Q: What does LDA give for Ba4PTe2I (I4/mmm)?
A: The electron effective mass is 0.29 electron masses.

Q: What does WC give for SrMgSe4 (I222)?
A: The electron effective mass is 0.32 electron masses.